PBEsol predicts that the (001) surface of AgAl3 (space group C2/m) (9.6 Å film) has a density of states within about 0.2 eV of the Fermi energy of 0.365 states/eV per atom.
PBE predicts that the (11-20) surface of NbMoCN (space group P63mc) (5.9 Å film) has a density of states within about 0.2 eV of the Fermi energy of 0.529 states/eV per atom.
PBEsol gives a film with its surfaces parallel to the (110) planes of CoFe (thickness t ≈ 10 Å) a density of states within about 0.2 eV of the Fermi energy of 0.678 states/eV per atom and a largest local magnetic moment (spin contribution) of 2.856 μ_B.
LDA gives ScNbS4 (space group P2/m) a density of states within about 0.2 eV of the Fermi energy of 0.143 states/eV per atom.
LDA gives Ta2TiC3(001) (space group Immm) (thickness t = 18.7 Å) a density of states within about 0.2 eV of the Fermi energy of 0.340 states/eV per atom.
PW91 gives a film with its surfaces parallel to the (100) planes of TaWGe2Si2 (thickness ≈ 8 Å, indices referred to the ordered cell, C substituted for the outermost Ge) a density of states within about 0.2 eV of the Fermi energy of 0.524 states/eV per atom.
PBE gives the (100) surface of PtNiSi2 (space group Pmn21) (5.3 Å film) a density of states within about 0.2 eV of the Fermi energy of 0.462 states/eV per atom.
PBE+D3(BJ) predicts that Ge2RhVTe6 (space group R3) has a density of states within about 0.2 eV of the Fermi energy of 0.398 states/eV per atom, a spin polarization P close to the Fermi level of 76.82 % and a largest local magnetic moment (spin contribution) of 1.979 μ_B.
PBEsol gives ZrTiN2(110) (space group P4/mmm) (thickness t = 8.9 Å) a density of states within about 0.2 eV of the Fermi energy of 0.482 states/eV per atom.
PBE predicts that heazlewoodite (nickel subsulfide) has a density of states within about 0.2 eV of the Fermi energy of 0.390 states/eV per atom.
LDA predicts that PdNiSeTe(11-20) (space group P3m1) (thickness t = 4.0 Å) has a density of states within about 0.2 eV of the Fermi energy of 1.140 states/eV per atom.
PBEsol gives a film with its surfaces parallel to the (001) planes of RuPt4 (thickness ≈ 14 Å, indexed as {110} in the underlying cubic cell, Ni substituted for the outermost Pt) a density of states within about 0.2 eV of the Fermi energy of 1.327 states/eV per atom.
PBE predicts that a (11-20) slab of FePd (iron palladium) (space group P-6m2) (thickness t = 6.8 Å) has a density of states within about 0.2 eV of the Fermi energy of 0.933 states/eV per atom, a spin polarization P close to the Fermi level of -62.33 % and a largest local magnetic moment (spin contribution) of 3.086 μ_B.
PBE gives the (010) surface of TaWO4 (space group Cmmm) (10.7 Å film) (remark: doubtful) a density of states within about 0.2 eV of the Fermi energy of 0.444 states/eV per atom.
rev-vdW-DF2 gives NiSb2Te4 (space group R-3m) a density of states within about 0.2 eV of the Fermi energy of 0.680 states/eV per atom.
WC predicts that Co3Ni2(001) (space group C2/m) (thickness t = 11.6 Å) has a density of states within about 0.2 eV of the Fermi energy of 1.182 states/eV per atom, a spin polarization P close to the Fermi level of -71.63 % and a largest local magnetic moment (spin contribution) of 1.789 μ_B.
PBEsol predicts that B20 chromium monosilicide(001) (thickness t = 9.1 Å) (remark: doubtful) has a density of states within about 0.2 eV of the Fermi energy of 1.016 states/eV per atom.
PBEsol gives Cu2As(100) (space group P4/nmm) (thickness t = 9.4 Å) a density of states within about 0.2 eV of the Fermi energy of 0.306 states/eV per atom.
PBEsol gives a film with its surfaces parallel to the (110) planes of LaSe (lanthanum monoselenide) (thickness of about 8 Å, with substitution of the outermost La by Pb) a density of states within about 0.2 eV of the Fermi energy of 0.572 states/eV per atom.
WC predicts that a film with its surfaces parallel to the (110) planes of MgTaN2 (thickness ≈ 9 Å, indexed as {100} in the underlying cubic cell, Ca substituted for the outermost Mg) has a density of states within about 0.2 eV of the Fermi energy of 0.305 states/eV per atom.
LDA (VWN) predicts that ZrSnSe4 (space group P2/m) has a density of states within about 0.2 eV of the Fermi energy of 0.265 states/eV per atom.
revPBE predicts that RuIr (space group C2/m) has a density of states within about 0.2 eV of the Fermi energy of 0.896 states/eV per atom and a mean Fermi speed of 6.604 10⁵ m/s.
vdW-DF-cx predicts that the (100) surface of WMo (space group Cmmm) (6.3 Å film) has a density of states within about 0.2 eV of the Fermi energy of 1.242 states/eV per atom.
WC predicts that Na2AgSn(10-10) (space group P63/mmc) (thickness t = 12.6 Å) has a density of states within about 0.2 eV of the Fermi energy of 0.528 states/eV per atom.
PBE+D3(BJ) predicts that a sheet of InSbTe3 (space group R3m) (3 layers) (remark: doubtful) has a density of states within about 0.2 eV of the Fermi energy of 0.150 states/eV per atom.
PBEsol predicts that CoNiCu(11-20) (space group P3m1) (thickness t = 3.7 Å) has a density of states within about 0.2 eV of the Fermi energy of 1.308 states/eV per atom, a spin polarization P close to the Fermi level of -73.96 % and a largest local magnetic moment (spin contribution) of 1.891 μ_B.
LDA gives NiAs-type chromium antimonide(10-10) (thickness t = 6.8 Å) a density of states within about 0.2 eV of the Fermi energy of 0.545 states/eV per atom, a spin polarization P close to the Fermi level of 54.84 % and a largest local magnetic moment (spin contribution) of 3.356 μ_B.
LDA predicts that TaNbC2 (space group P-6m2) has a density of states within about 0.2 eV of the Fermi energy of 0.435 states/eV per atom and a mean Fermi speed of 6.191 10⁵ m/s.
PBE gives a (010) slab of InSb (indium antimonide) (space group Pmmn) (thickness t = 12.2 Å) a density of states within about 0.2 eV of the Fermi energy of 0.569 states/eV per atom.
PBEsol predicts that the (010) surface of Nb3CN2 (space group Amm2) (13.7 Å film) has a density of states within about 0.2 eV of the Fermi energy of 0.495 states/eV per atom.
vdW-DF-cx predicts that HfWO4(100) (space group I-4m2) (thickness t = 8.1 Å) has a density of states within about 0.2 eV of the Fermi energy of 0.478 states/eV per atom.
PBE+SOC predicts that a (110) film of CdSe (about 8 Å thick, with Te for the outermost Se) (remark: doubtful) has a density of states within about 0.2 eV of the Fermi energy of 0.251 states/eV per atom.